Simulation summary

diamond (carbon), sulfur at a substitutional site, net charge: +1, unpaired electrons: 1
functional: PBEsol
remark: from a small supercell, whose images affect the defect strongly; the force constants are rough
S–C stretching force constant for the 3 nearest C neighbors: 18.3 eV/Å²
S–C stretching force constant for the 4th nearest C atom: 10.6 eV/Å²

gas-phase reaction LiMe → Li + Me
functional: ωB97M(2)//PBE0-D3(BJ)
remark: not checked against measurements
ΔH_diss(298 K) of the bond: 200.4 kJ mol⁻¹

KTaO3 perovskite, (001)-oriented film under -1% biaxial strain, space group P4mm, pseudocubic setting with a ≤ b
functional: LDA
remark: not checked against measurements; functionals disagree on how polar it is
average polar displacement of Ta along a: 0.000 angstrom
site-averaged Ta polar displacement δb: 0.000 angstrom
mean polar displacement Δ_Ta along c: 0.029 angstrom

bare (001) surface of the monoclinic polymorph of WO3, ordered monolayer of the alcohol C12H26O (R-OH → RO* + H*, R = dodecyl, H* on a surface anion), molecules packed at 3.69 per nm², 2 to a cell
functional: rev-vdW-DF2
remark: this kind of calculation missed its lab check; protons moved, so the layer isn't quite the equation's product
monolayer thickness (top atom of the uncoated surface to top atom of the molecules, excluding H): 9.7 angstrom